Calculated properties

HSE06 ΔSCF gives a Zr atom (bonded to 7 O at 2.04 to 2.79 Å; 3.7 Å into the amorphous Hf0.5Zr0.5O2 from the interface) in a stack of Hf₀.₅Zr₀.₅O₂ on SiO₂ (both amorphous) (remark: atoms' shifts narrowly missed their lab check; one small model of the interface) a ΔE_B(Zr 3d) referenced to the average line position inside the a-Hf₀.₅Zr₀.₅O₂ layer of 0.40 eV.